Calculated properties

According to HSE06 on r2SCAN geometries, the intrinsic stacking fault on (111) in ZnSe [F-43m] (with 2×10²⁰ free electrons per cm³) (remark: not checked against measurements) has a planar fault energy of 15.2 mJ/m².
According to r2SCAN+rVV10, the etch step (*Ge)(*GeH)(*Si)SiH + H2O(g) → (*GeH)(*Si)SiH(OH) + *GeH (H2O breaking the Si-Ge back bond) on Si0.5Ge0.5(100)(2×1) with two H per dimer (one on each atom) (attack on the 2.40 Å bond of Si, initial distances to H, Si, Ge and Ge of 1.49, 2.36, 2.40 and 2.45 Å respectively, 1.22 nm² slab cell) (remark: its k-points omit Γ, so the gap may be too wide; one random arrangement of the alloy) has a calculated Eg of the thin slab before reaction, surface states included of 1.68 eV, a calculated energy gap Eg of the thin slab with its surface states at the transition state of 1.55 eV and a calculated HOMO–LUMO gap of the thin slab with the reaction products adsorbed, including surface states of 1.77 eV.
At the PBE0-D3(BJ) level, the gas-phase reaction Hf(MeCp)2Me(OMe) → Hf(MeCp)2HMe + HCHO (remark: not checked against measurements) shows a 298 K reaction enthalpy of 238.2 kJ/mol and a ΔS_rxn at 298 K and 1 bar of 159 J/(mol K).
At the rev-vdW-DF2//r2SCAN+rVV10 level, the reaction Mo(NMe2)4 → C8H23MoN4* + H* (by C-H scission; Mo(NMe2)4 = tetrakis(dimethylamido)molybdenum) at a full inhibitor layer of butanethiol (bound by BuSH → C4H9* + S* + ½ H2; 2.7 per nm²), less one molecule per cell, on bare W(110) (1.48 nm² cell) (remark: not checked against measurements; an unconfirmed saddle; its electronic state is in doubt) shows a barrier height measured from the adsorbed state of 0.65 eV.
At the RPBE//r2SCAN+rVV10 level, the etch reaction YF3(s) + 2 HCl(g) → YFCl2(g) + 2 HF(g) of YF3(s) [Pnma] (remark: only r2SCAN+rVV10 has a lab check's verdict) shows an energy change of the overall reaction per etched atom of 2.76 eV.
At the r²SCAN level, an O atom (bonded to 1 In, 1 Ga and 1 Zn; to 1 In, 1 Ga and 2 Zn without the defect; 3.28 Å from the defect) at an O vacancy (charge +2; the missing O was bonded to 1 In, 1 Ga and 2 Zn; nearest metals Ga at 2.0 Å, Zn at 2.1 Å, Zn at 2.2 Å, In at 2.4 Å and Ga at 3.5 Å) in amorphous InGaZnO4 (remark: not checked against measurements; a learned potential made the glass; without the cell's charged background, about 0.2 eV higher per unit of positive charge; with the core hole its sign may differ) shows an O 1s binding energy shift without final-state effects, relative to the O average in the defect-free film of -0.04 eV and an O 1s binding energy shift without final-state effects, relative to the same atom in the absence of the defect of 0.04 eV.
According to PBEsol + Landauer transport, nitrogen at a Σ7 (0001) twist boundary in hexagonal close-packed ruthenium (solute in interstitial positions, 0.75 per nm² of boundary area) (remark: the same calculation in r2SCAN missed its lab check on pure metals' clean boundaries; the solute changed the boundary's structure; may not be converged) has a RA_doped − RA_clean of -0.026 fΩ m², an area-normalized resistance of 0.599 fΩ m², an average probability of electron reflection of 50.1 % and a Landauer G/A of 0.8361 ×10¹⁵ S/m².
At the HSE06-D3(BJ)//r2SCAN+rVV10 level, the reaction C5H9O2* + H2O → tBuCOOH + OH* at a full inhibitor layer of pivalic acid (bound by tBuCOOH + NH2* → C5H9O2* + NH3; 3.4 per nm²) on a-Si3N4 with an areal density of 4.3 per nm² for NH2 and 4.3 per nm² for NH (1.16 nm² periodic slab model) (remark: r2SCAN+rVV10 missed its lab check on layers' densities and losses; its edge-sharing tetrahedra may be unusually reactive; one patch of a glass that a learned potential made; the slab has a lower form) shows a reaction energy to the adsorbed products, relative to the separated reactants of -0.85 eV, an energy of the separated products relative to the separated reactants of 0.06 eV and a reaction energy for desorption of the gaseous product of 0.91 eV.
At the r2SCAN+rVV10//rev-vdW-DF2 level, the elementary step SiBr2Cl* + * → SiBr2* + Cl* on tetragonal WSi2(112) with Si termination (remark: the same calculation in rev-vdW-DF2 missed its lab check) shows an ETS − EIS, with the adsorbed reactant as initial state of 0.23 eV.
At the PBE0-D3(BJ) level, the gas-phase reaction Sn(tBu)(NMe2)3 + HF → Sn(tBu)F(NMe2)2 + HNMe2 shows an absolute value of the TS imaginary frequency of 178 cm⁻¹, a RTS(F-H) for bond breaking of 1.208 Å, a RTS(Sn-N) for bond breaking of 2.155 Å, an interatomic distance between nitrogen and hydrogen in the transition state, for the bond that forms of 1.195 Å and an interatomic distance between tin and fluorine in the transition state, for the bond that forms of 2.835 Å.
According to LDA, B1-phase Al0.83Sc0.17N with Lu occupying 8.33% of cation sites (zero pressure, one Al36Sc8Lu4N48 SQS) (remark: the same calculation in HSE06 missed its lab check) has a calculated E_gap (counting any defect levels) of 1.33 eV.
According to r²SCAN, the (H(i) + V(Si)) complex in quartz (silicon dioxide) [P3221] (charge +1, C1 symmetry, atom: the defect's O, with 1 O as neighbours) (remark: further local modes may be missing; may depend on the cell's size and k-points) has a highest single-atom vibrational wavenumber with all other atoms frozen of 1157 cm⁻¹, a middle principal Einstein frequency of the atom with the rest of the lattice held fixed of 135 cm⁻¹ and a single-atom vibrational frequency in the softest direction with all other atoms frozen of 91 cm⁻¹.
At the CCSD(T)//ωB97X-D3(BJ) level, gaseous AlMe2(OEt) (name: ethoxodimethylaluminium) (remark: not checked against measurements; the ion is at best metastable) shows an electron affinity E(optimized neutral) − E(optimized anion) of -0.04 eV and a VDE of the anion of 0.74 eV.
At the scalar-relativistic r2SCAN level, an isolated pair of neutral Co and Ag atoms (lowest electronic state found, spin-unrestricted) shows a spin-squared expectation value ⟨S²⟩ at 1.3 Å of 2.02, a spin-squared expectation value ⟨S²⟩ at 1.4 Å of 2.04, a spin-squared expectation value ⟨S²⟩ at 1.5 Å of 2.03, a spin-squared expectation value ⟨S²⟩ at 1.6 Å of 2.02, a spin-squared expectation value ⟨S²⟩ at 1.8 Å of 2.02 and a spin-squared expectation value ⟨S²⟩ at 2 Å of 2.03.
According to HSE06 ΔSCF on r2SCAN+rVV10 geometries, a surface Al atom (bonded to 3 O, and to F of the adsorbate; 0.2 Å above the adsorbate-free surface's top heavy atom) beside intact adsorbed octafluorocyclobutane on bare α-Al2O3(0001) (coverage 0.73 per nm²) (remark: its lab check passed, but had no case like this; its calibration, in a metal, may not carry over) has an Al 2p3/2 BE (vs. E_vac of the adsorbate-free surface, one-point calibration to experiment) of 79.04 eV.
According to r2SCAN+rVV10, initially bare bixbyite In2O3(111), after replacing 0.6 O per nm² by S (1.78 nm² cell) has a vacuum-level shift ΔE_vac from the unmodified surface, with the slab-interior potential as reference of 0.15 eV.
At the scalar-relativistic CCSD(T) level, the isolated neutral Ar–Sn diatomic system (lowest electronic state obtained, classical binary collision, repulsive part of the potential only, energy in the centre-of-mass frame) (remark: not checked against measurements) shows a momentum-transfer cross section at 100 eV of 4.60 Å², a momentum-transfer cross section at 300 eV of 2.67 Å², a momentum-transfer cross section at 1000 eV of 1.38 Å² and a momentum-transfer cross section at 3000 eV of 0.675 Å².
At the RPBE//r2SCAN+rVV10 level, the reaction HBr(g) → Br(surface) + 1/2 H2(g) on (010) surface of NiSi (indexed in Pnma with b as the shortest axis), initially clean, following adsorption of 10.6 bromine atoms per nm² (in-plane supercell area: 1.13 nm2) (remark: not checked against measurements; a rebuilt layer, which a real surface needn't reach; the starting surface has a lower form) shows an avg. reaction energy, zero to current coverage of -0.60 eV.
At the RPBE on rescaled r2SCAN geometries level, the Ti-Ti pair (Ti on Al's site) in copper dialuminide (CuAl2) [I4/mcm] (theta-phase crystal structure, 96 atomic sites per supercell) (remark: not checked against measurements; may not be converged with the k-mesh; only an order of magnitude, with no vibrational entropy) shows a base-10 logarithm of the mass-action constant for pair formation at 100 °C (dilute solution, concentrations per host atom) of 2.0 and a base-10 logarithm of the mass-action constant for pair formation at 400 °C (dilute solution, concentrations per host atom) of 1.4.
According to r2SCAN + Boltzmann transport with electron-phonon scattering, LiNi2Si [Fm-3m] (remark: this method missed its lab check on Hall coefficients for a constant mean free path) has a normal Hall coefficient at 295 K (low field, negative for n-type conduction) of 0.772 ×10⁻¹⁰ m³/C and a phonon-limited μH(295 K) of 12 cm2/V·s.
According to HSE06 on r2SCAN geometries, Mg on Si's site at the 30° Shockley partial in silicon (Si) [Fd-3m] (Burgers vector 1/6⟨112⟩, line along ⟨110⟩, glide plane (111), core structure: glide set, with its core atoms paired along the line, one defect per 15.4 Å of line) (remark: not checked against measurements) has a bulk defect level (-1/-2) above Ev of 0.81 eV.
According to r2SCAN+rVV10, (Lu, F) co-doped anatase TiO2 (1 Lu_Ti + 1 F_O in 8 f.u.) (lowest arrangement found, stress-free, space group Cmm2) (remark: not checked against measurements) has a smallest unit-cell parameter of 3.778 Å, a middle lattice parameter of 3.821 Å, a largest lattice constant of 9.889 Å, a V/f.u. of 35.69 Å^3 and a largest atomic shift from an ideal position of 0.56 Å.
According to HISS, the point defect Ba(Hf) in m-hafnia (total magnetic moment 1 μB for q = +1 and 0 μB for q = 0) (remark: this method missed its lab check) has a (+1/0) level relative to the valence band maximum of 1.21 eV and a (+1/0) level's depth below the conduction band minimum of 5.37 eV.
According to HSE06, the N_S + V_S pair on opposite faces of a free-standing 2H-WS2 monolayer (remark: not checked against measurements) has a pair binding energy for neutral defects (energy released on pairing) of 0.53 eV.
At the optB88-vdW//rev-vdW-DF2 level, AlH2F* dissociation to AlH2* + F* at the (110) surface of molybdenum (remark: the same calculation in rev-vdW-DF2 missed its lab check) shows an ETS − EIS, with the adsorbed reactant as initial state of 0.99 eV and a transition-state energy referenced to the vapor-phase reactant of -1.92 eV.
According to r2SCAN-D4//ωB97X-D3(BJ), the gas-phase dissociative ionization e⁻ + PH2(NEt2) → PH2⁺ + NEt2 + 2 e⁻ (remark: not checked against measurements) has a thermochemical threshold at 0 K of 12.57 eV.
According to LAK ΔSCF on r2SCAN geometries, an In atom (with a share of the trapped electrons; neighbours O at 2.10, 2.10, 2.16, 2.43 and 2.59 Å; nearest metal Ga at 2.60 Å; 2.71 Å from the defect) at interstitial H (charge -1; as a hydroxyl; nearest metals Zn at 2.4 Å, In at 2.7 Å, Ga at 2.7 Å, Zn at 2.7 Å and In at 2.8 Å) in amorphous 1:3:2 indium-gallium-zinc oxide (remark: not checked against measurements; a learned potential made the glass; metals trap two of the electrons, and in HSE06 such forms are almost never as stable as charge +1; includes a lasting rearrangement of the glass; without the cell's charged background, about 0.2 eV higher per unit of positive charge) has an In 3d chemical shift in binding energy, referenced to the average of all In sites in the defect-free film of -0.80 eV.
According to r2SCAN-D4/SMD//B3LYP-D4, the aqueous cleavage of the Si-H bond of SiF3-H by F⁻ (3 further explicit waters, etchant at 1 mol/L, associative path) (remark: this method missed its lab check) has a maximum Gibbs energy rise from the reactants or any minimum to a later transition state at 25 °C of 53.6 kJ/mol and a log10 of the per-bond transition state theory rate in s⁻¹ at 25 °C in 1 M etchant of 3.4.
According to PBEsol, Hf0.5Zr0.5O2 with the monoclinic P21/c structure and 12.5% cationic substitution by Te (zero pressure, one Hf14Zr14Te4O64 SQS) (remark: not checked against measurements) has a calculated E_gap (counting any defect levels) of 2.88 eV.
According to r2SCAN+rVV10, the polar Pca2₁ phase of HfO2 with 6.25 cat.% Ti ((111) film, +3% biaxial strain, Hf30Ti2O64 SQS cell, single domain, axis 1 = long axis, axis 3 ∥ P (fluorite reference)) (remark: not checked against measurements; linear only in small strains) has a stiffness tensor element c44 of 80 GPa, a stiffness tensor element c55 of -43 GPa and a stiffness tensor element c66 of 89 GPa.
According to HSE06, Ce-doped t-ZrO2 (P42/nmc, 9.38% Ce on cation sites) (zero pressure, one Zr29Ce3O64 SQS) (remark: not checked against measurements) has a shortest edge length of the pseudo-cubic unit cell of 5.106 Å, an intermediate axis length of the pseudocubic unit cell of 5.109 Å and a longest pseudocubic lattice parameter of 5.223 Å.
At the PBE0-D3(BJ)/SMD//B3LYP-D4 level, Si-O hydrolysis of Si(OH)3-OSn(OH)3 (Sn silicate cluster) aided by H3PO4(aq) (1 M etchant, 3 more waters treated explicitly, associative channel) (remark: this method missed its lab check; the change with temperature is unreliable; the metal has fewer neighbors than in many solids, so may react far more easily than its film; the metal may hold too few waters; forms with a further bridge, which can be much lower, were left out) shows a log10 of the per-bond transition state theory rate in s⁻¹ at 80 °C in 1 M etchant of 2.9 and a log10 of the per-bond transition state theory rate in s⁻¹ at 160 °C in 1 M etchant of 4.6.